DFT results

r2SCAN predicts that Mo3Ir [Pm-3n] has a root-mean-square Fermi velocity of 3.27 10⁵ m/s, a plasma frequency along a of 4.46 eV, a plasma frequency along b of 4.46 eV and a plasma frequency along c of 4.46 eV.

r2SCAN predicts that MoRh2 [Pnma] has a root-mean-square Fermi velocity of 3.43 10⁵ m/s, a plasma frequency along a of 4.51 eV, a plasma frequency along b of 3.36 eV and a plasma frequency along c of 3.53 eV.

r2SCAN gives SrCaAl4 [F-43m] a root-mean-square Fermi velocity of 7.94 10⁵ m/s, a plasma frequency along a of 5.62 eV, a plasma frequency along b of 5.62 eV and a plasma frequency along c of 5.62 eV.

r2SCAN gives HfGe2 [P6222] a root-mean-square Fermi velocity of 7.53 10⁵ m/s, a plasma frequency along a of 5.42 eV, a plasma frequency along b of 5.42 eV and a plasma frequency along c of 4.99 eV.

r2SCAN predicts that orthorhombic Sc₅Si₂Sb₂ [Cmce] has a root-mean-square Fermi velocity of 2.00 10⁵ m/s, a plasma frequency along a of 1.31 eV, a plasma frequency along b of 2.19 eV and a plasma frequency along c of 2.04 eV.

r2SCAN gives TiS [P-6m2] a root-mean-square Fermi velocity of 2.60 10⁵ m/s, a plasma frequency along a of 1.27 eV, a plasma frequency along b of 1.27 eV and a plasma frequency along c of 1.41 eV.

r2SCAN predicts that monoclinic InAu₃Li₆ [P2₁/m] has a root-mean-square Fermi velocity of 5.71 10⁵ m/s, a plasma frequency along a of 3.42 eV, a plasma frequency along b of 4.27 eV and a plasma frequency along c of 2.88 eV.

r2SCAN predicts that Y4IrTe [Pnma] has a root-mean-square Fermi velocity of 1.94 10⁵ m/s, a plasma frequency along a of 1.09 eV, a plasma frequency along b of 2.40 eV and a plasma frequency along c of 0.87 eV.